DFT results

* Ti₄V₂O₉(01-12) slab in P-3c1: DFT-r2SCAN surface energy γ 1.3 J/m2
* MnFeSi₂(2 0 1) slab in P2₁: DFT-r2SCAN surface energy γ 2.0 J/m2
* Ba₅SrMg₂Si₄O₁₆(0 0 1) slab in P2/c: DFT-r2SCAN surface energy γ 0.8 J/m2
* TiTaB₃(1 5 1) slab in Cmcm: DFT-PBEsol surface energy γ 3.6 J/m2
* PdF₂(1 1 0) slab in Pa-3: DFT-r2SCAN (remark: may be polar) surface energy γ 0.8 J/m2
* Sr2ScInO4F2 in P21/c, (11-3) surface: DFT-r2SCAN surface energy γ 0.8 J/m2
* YCuOBr₂(0 0 1) slab in P4/nmm, different surface termination: DFT-r2SCAN surface energy γ 0.2 J/m2
* ordered MoSe₀.₅S₁.₅(01-13) slab in P3m1: r2SCAN+rVV10 (remark: may be polar) surface energy γ 1.2 J/m2
* Na₄Pd₇Ga₆(1 1 0) slab in Im-3m: DFT-r2SCAN surface energy γ 0.9 J/m2
* Zr₅Al₁₃Ge₂(2 2 -3) slab in C2/m: DFT-r2SCAN surface energy γ 1.5 J/m2
* AgNi₂CoO₆(1 3 1) slab in C2/m, NM calculation: r2SCAN+U+rVV10 surface energy γ 1.5 J/m2
* Bi₂BeS₄(0 1 0) slab in P2₁/c: DFT-r2SCAN surface energy γ 0.2 J/m2
* LiCuGa2S4 in I-42m, (001) surface: DFT-r2SCAN surface energy γ 0.5 J/m2
* SrNi₄B(10-10) slab in P6/mmm, NM calculation: DFT-r2SCAN surface energy γ 1.7 J/m2
* Sc₂Re₃Al(0001) slab in P6₃/mmc: DFT-r2SCAN surface energy γ 2.1 J/m2
* Ag₃Sc₂V₃O₁₂(1 0 0) slab in Ia-3d: DFT-r2SCAN (remark: may be polar) surface energy γ 1.0 J/m2